Calculations on a 6-atom W cluster on Si(111), with one CH3 on each top Si atom (lowest form found, unreacted with the surface) with DFT (PBEsol) (remark: the same calculation in r2SCAN+rVV10 missed its lab check; rests on an intact structure that is metastable against reacting with the surface) yield an E$_b$/n relative to isolated adatoms (positive = attractive) of 5.21 eV, a detachment energy of one atom to an isolated adatom of 6.96 eV, a fragmentation energy into adsorbed clusters of 4 and 2 atoms of 8.44 eV and a fragmentation energy into adsorbed clusters of 3 and 3 atoms of 8.97 eV.